Computed values

## Ge3S2Se4, atomically thin sheet, on the lattice of Sn3S2Se4
PBEsol results
remark: doubtful
ionization potential: 6.5 eV